Calculated properties

[a mean-field microkinetic model on r2SCAN+rVV10//rev-vdW-DF2 (worse than guessing on published processes)] thermal ALD Rh on Rh(111), pulse sequence Rh(C5H5)(CO)2 → N₂H₄, doses: 10 Pa for 2 s then 100 Pa for 10 s, with 5 s purges (remark: this model missed its lab check; the model has no sink for the precursor's carbon, so any that stays limits growth; the slab's lower magnetic state isn't used; no growth of Rh, with solid C favoured; that may be false, as this functional puts deposition too far uphill): net GPC (Rh, 200 °C) = 0.0059 atoms/nm², net GPC (Rh, 300 °C) = 0.00 atoms/nm²
[B3LYP-D4/C-PCM with 12 explicit outer waters] aqueous species Au(NH₃)(H₂O)₃³⁺, sq. planar, 2S + 1 = 1: mean coordination bond length ⟨Au–NH3⟩ = 2.019 Å, d_avg(Au–OH₂) = 2.015 Å, hydrogen-bond number N_HB (donor: solute, acceptor: outer waters) = 8, number of HOH···solute hydrogen bonds from the outer waters = 2